Calculated properties

Calculations on oxygen on the (111) face of rhodium subjected to -0.5% strain with HSE06 (VASP) yield a O adsorption energy at 1/4 ML of -1.65 eV, a O adsorption energy from 1/4 to 1/2 ML of -1.39 eV, a O adsorption energy from 1/2 to 1 ML of -0.647 eV and a change in work function at 1/4 ML of 1.08 eV.
With PET-MAD (a learned potential), we obtain for oxygen on Tc(0001) at +5% strain a O adsorption energy at 1/4 ML of -4.92 eV, a O adsorption energy from 1/4 to 1/2 ML of -4.53 eV, a O adsorption energy from 1/2 to 1 ML of -4.10 eV and a upright O vibration at 1/4 ML of 493 cm⁻¹.
With PET-MAD (a learned potential), we obtain for oxygen on the (0001) face of rhenium subjected to +4% strain a O adsorption energy at 1/4 ML of -5.21 eV, a O adsorption energy from 1/4 to 1/2 ML of -4.95 eV, a O adsorption energy from 1/2 to 1 ML of -4.03 eV and a upright O vibration at 1/4 ML of 520 cm⁻¹.
With PET-MAD (a learned potential), we obtain for an O adlayer on a monolayer Li film atop Ag on Mg(0001) under an imposed strain of -4.9% a O adsorption energy at 1/4 ML of -4.86 eV, a O adsorption energy from 1/4 to 1/2 ML of -4.26 eV, a O adsorption energy from 1/2 to 1 ML of -2.44 eV and a upright O vibration at 1/4 ML of 203 cm⁻¹.
Calculations on O adsorbed on a Cu/Ir/Cu(111) sandwich structure strained by +6% with PET-MAD (a learned potential) yield a O adsorption energy at 1/4 ML of -2.97 eV, a O adsorption energy from 1/4 to 1/2 ML of -1.81 eV, a O adsorption energy from 1/2 to 1 ML of -0.413 eV and a upright O vibration at 1/4 ML of 458 cm⁻¹.
Calculations on O_ads on Pt(111) covered with one monolayer of V (strain = +4%) with the mean of r²SCAN and BEEF-vdW yield a O adsorption energy at 1/4 ML of -5.81 eV, a change in work function at 1/4 ML of 0.11 eV and an energy of swapping the top two layers under oxygen of 1.1 eV/atom.
Calculations on oxygen on Al(111) at -4.9% strain with HSE06 (our DFT code) yield a O adsorption energy at 1/4 ML of -4.18 eV, a O adsorption energy from 1/4 to 1/2 ML of -4.35 eV, a O adsorption energy from 1/2 to 1 ML of -4.40 eV and a change in work function at 1/4 ML of 0.39 eV.
With the mean of r²SCAN and BEEF-vdW, we obtain for oxygen on the (111) face of platinum subjected to -1% strain a O adsorption energy at 1/4 ML of -0.955 eV, a O adsorption energy from 1/4 to 1/2 ML of -0.378 eV, a O adsorption energy from 1/2 to 1 ML of 0.8 eV, a change in work function at 1/4 ML of 0.11 eV, a upright O vibration at 1/4 ML of 466 cm⁻¹ and an energy of swapping the top two layers under oxygen of 0.00 eV/atom.
With the mean of r²SCAN and BEEF-vdW, we obtain for the monolayer Mo/Re(0001) surface with adsorbed oxygen a O adsorption energy at 1/4 ML of -4.36 eV, a O adsorption energy from 1/4 to 1/2 ML of -4.22 eV, a O adsorption energy from 1/2 to 1 ML of -3.42 eV, a change in work function at 1/4 ML of 0.00 eV, a upright O vibration at 1/4 ML of 516 cm⁻¹ and an energy of swapping the top two layers under oxygen of 0.48 eV/atom.
Calculations on O_ads on Co(0001) covered with one monolayer of Ni (strain = +5%) with PET-MAD (a learned potential) yield a O adsorption energy at 1/4 ML of -3.69 eV, a O adsorption energy from 1/4 to 1/2 ML of -2.91 eV, a O adsorption energy from 1/2 to 1 ML of -1.34 eV and a upright O vibration at 1/4 ML of 499 cm⁻¹.
With PET-MAD (a learned potential), we obtain for an O adlayer on a monolayer Li film atop Ir on Ag(111) under an imposed strain of +2% a O adsorption energy at 1/4 ML of -4.60 eV, a O adsorption energy from 1/4 to 1/2 ML of -3.45 eV, a O adsorption energy from 1/2 to 1 ML of -2.11 eV and a upright O vibration at 1/4 ML of 397 cm⁻¹.
With the mean of r²SCAN and BEEF-vdW, we obtain for oxygen on Ir(111) at +4.5% strain a O adsorption energy at 1/4 ML of -2.06 eV, a change in work function at 1/4 ML of -0.03 eV, a upright O vibration at 1/4 ML of 397 cm⁻¹ and an energy of swapping the top two layers under oxygen of 0.00 eV/atom.
Calculations on oxygen on Ni(111) at +4% strain with RPA (VASP) yield a O adsorption energy at 1/4 ML of -2.37 eV and a O adsorption energy from 1/4 to 1/2 ML of -1.57 eV.
Calculations on oxygen on a monolayer of Pt on Ag on Pt(111) at +2% strain with PET-MAD (a learned potential) yield a O adsorption energy at 1/4 ML of -2.33 eV, a O adsorption energy from 1/4 to 1/2 ML of -1.41 eV, a O adsorption energy from 1/2 to 1 ML of -0.0574 eV and a upright O vibration at 1/4 ML of 413 cm⁻¹.
With PET-MAD (a learned potential), we obtain for an O adlayer on a monolayer Pb film atop Tl on Y(0001) under an imposed strain of +2.5% a O adsorption energy at 1/4 ML of -2.12 eV, a O adsorption energy from 1/4 to 1/2 ML of -2.32 eV, a O adsorption energy from 1/2 to 1 ML of -2.25 eV and a upright O vibration at 1/4 ML of 272 cm⁻¹.
Calculations on O adsorbed on a Mg/Cd/Mg(0001) sandwich structure strained by -0.5% with PET-MAD (a learned potential) yield a O adsorption energy at 1/4 ML of -5.38 eV, a O adsorption energy from 1/4 to 1/2 ML of -5.62 eV, a O adsorption energy from 1/2 to 1 ML of -5.84 eV and a upright O vibration at 1/4 ML of 146 cm⁻¹.